Calculated properties

formula & space group & system & method & remark & result \\
\hline
bare Mo(110) & - & C atom (bonded to 3 H and C; C-C 1.51 Å) of intact adsorbed acetone, coverage 0.89 per nm² & r²SCAN ΔSCF on r²SCAN+rVV10 geometries & - & core-level C 1s binding energy (from the Fermi level, calibrated to one measured line) 284.57 eV \\
vacancy-compensated Sc-doped Hf0.5Zr0.5O2 (monoclinic, P21/c) with 6.25% Sc on cation sites and 1.56% vacancies on O sites & - & lattice-matched to the polar phase's (001) plane under 0% biaxial strain, own minimum-energy orientation, cation disorder from a single Hf15Zr15Sc2O63 SQS & PBEsol & not checked against measurements & energy relative to the polar Pca21 film -48.5 meV per formula unit \\
amorphous InGaZnO4 (cooled at 3 K/ps) & - & Zn atom (bonded to 4 O at 1.92 to 2.06 Å), defect-free, quenched sample 5 & HSE06 on r²SCAN geometries & such values missed their lab check; a learned potential made the glass & quadrupole coupling C_Q of ⁶⁷Zn 25.2 MHz \\
the reaction C2H5* → C2H4* + H* on N-terminated ε-TaN(10-11) & - & - & harmonic transition-state theory on optB88-vdW//rev-vdW-DF2 & the same calculation in rev-vdW-DF2 missed its lab check on barriers & log10 of the forward rate constant in s⁻¹ (200 °C) 10.2; log10 of the forward rate constant in s⁻¹ (300 °C) 10.7; log10 of the forward rate constant in s⁻¹ (400 °C) 11.1; log10 of the backward rate constant in s⁻¹ (300 °C, per site at unit coverages) 2.8 \\
hydroxylated monoclinic HfO2(001), with 7.6 bridging OH per nm² & - & band of the rock of CH3 bonded to Si (the highest in wavenumber of 3 such; 3 modes per cell) at the reacting site after the step O-H* + SiMe3(NMe2) → O-SiMe3* + HNMe2, 1.1 nm² cell & r²SCAN+rVV10 & the product may have lower forms & share of the named motion in the band 71 % \\
tetragonal ZnPt5As & No. 123 & r2SCAN-relaxed structure & PBEsol & - & ballistic conductance per area (across the (001) plane) 0.503 ×10¹⁵ S/m²; ballistic conductance per area (across the (100) plane) 0.501 ×10¹⁵ S/m²; ballistic conductance per area (across the (110) plane) 0.514 ×10¹⁵ S/m²; ballistic conductance per area (across the (101) plane) 0.512 ×10¹⁵ S/m²; ballistic conductance per area (across the (111) plane) 0.517 ×10¹⁵ S/m² \\
amorphous oxide with a metal composition of In:Ga:Zn = 4:1:1 & - & In atom (bonded to 6 O; 3.99 Å from the defect) at an O vacancy holding one H (charge +1; as H on metal; the missing O was bonded to 2 In and 1 Ga; nearest metals In at 2.0 Å, In at 2.2 Å, Ga at 2.9 Å, In at 3.3 Å and In at 3.9 Å) & LAK on r²SCAN geometries & such values missed their lab check, which had only other elements; a learned potential made the glass; includes a lasting rearrangement of the glass & quadrupole coupling C_Q of ¹¹⁵In 121 MHz \\
clean Cu(111) surface & - & S atom (bonded to H and C, and to Cu of the surface) of intact adsorbed PhSH, adsorbate coverage of 1.14 per nm² & PBEsol ΔSCF on r²SCAN+rVV10 geometries & its lab check passed, but had no case like this & core-level S 2p3/2 binding energy (from the Fermi level, calibrated to one measured line) 163.90 eV \\